First-principles data

Calculations on In2Tl2K2RbI7 [R-3m] with HSE yield a formation energy of -1.06 eV/atom.
Calculations on the magnesium boride Mg3B4 [P63/mmc] with r²SCAN yield a formation energy of -0.15 eV/atom.
Calculations on Ti2CoSi2 [C2/m] with r²SCAN yield a formation energy of -0.75 eV/atom.
Calculations on K2TeO3 [P-3] with r2SCAN+rVV10 yield a formation energy of -1.69 eV/atom.
With r²SCAN, we obtain for Sb2SiO5 [Cmc21] a formation energy of -1.95 eV/atom.
With r²SCAN, we obtain for ordered Sc2In0.5Ga0.5 [P-6m2] a formation energy of -0.49 eV/atom.
With r2SCANh, we obtain for LiLa7Ta7IO32 [P1] a formation energy of -3.19 eV/atom.
With r²SCAN, we obtain for the lanthanum niobium oxide LaNb3O9 [P63/m] a formation energy of -2.91 eV/atom.
With r²SCAN, we obtain for the potassium tungsten oxide K4W4O13 [Cmcm] a formation energy of -2.35 eV/atom.
Calculations on Be2GaVN4 [I-42m] with r²SCAN yield a formation energy of -0.97 eV/atom.
With r2SCAN+rVV10, we obtain for LaBiO2S [I4mm] a formation energy of -2.29 eV/atom.
Calculations on the indium vanadium chloride In2V3Cl8 [P63mc] with r2SCAN+rVV10 yield a formation energy of -1.49 eV/atom.
Calculations on the magnesium beryllium gallium nitride MgBe2Ga2N4 [P-3m1] with r²SCAN yield a formation energy of -0.86 eV/atom.
Calculations on WSm2BaON4 [I4/mcm] with r²SCAN yield a formation energy of -1.76 eV/atom.
Calculations on TiPbGe4O12 [P-31m] with r2SCAN+rVV10 yield a formation energy of -1.97 eV/atom.
With r²SCAN, we obtain for HgNa2GeO4 [C2/c] a formation energy of -1.47 eV/atom.
Calculations on Ruddlesden-Popper SnBa2O4 [I4/mmm] with r²SCAN yield a formation energy of -2.61 eV/atom.
Calculations on the cadmium aluminum oxide CdAl2O4 [R-3m] with r²SCAN yield a formation energy of -2.54 eV/atom. Measurements on CdAl2O4 (phase not stated) find a formation enthalpy of -458.8 kcal/mol (298 K).
With r²SCAN, we obtain for the Ti-Ru-Al compound Ti2RuAl [Fm-3m] a formation energy of -0.48 eV/atom.
Calculations on ordered IrGa0.5Al0.5 [Fm-3m] with r²SCAN yield a formation energy of -0.72 eV/atom.
Calculations on Bi30GdLaO16Se32 [Pm] with r2SCAN+rVV10 yield a formation energy of -0.87 eV/atom.
Calculations on the gallium aluminum phosphide Ga2AlP3 [Cmc21] with r²SCAN yield a formation energy of -0.59 eV/atom.
Calculations on the iron cobalt silicide FeCoSi2 [Fm-3m] with r²SCAN yield a formation energy of -0.29 eV/atom.
Calculations on YSF [P213] with r2SCAN+rVV10 yield a formation energy of -3.35 eV/atom.